crystal & case & method & remark & ⁵⁷Fe principal HFCC (least of the three by magnitude) [MHz] & ⁵⁷Fe hyperfine principal value of intermediate magnitude [MHz] & principal ⁵⁷Fe hyperfine coupling constant of largest magnitude [MHz] & core spin-polarisation part of the isotropic HFCC a_iso of ⁵⁷Fe [MHz] \\
\hline
GaN & Fe_Ga–Mg_Ga center, charge -1, spin 5/2, about Cs symmetry, nucleus: Fe with 4 N at 1.92 to 1.98 Å, part of the defect and with the most spin & HSE & transition-metal guests' couplings missed their lab check; the orbital term is left out, and may be large & -15.1 & -15.2 & -15.6 & -27.2 \\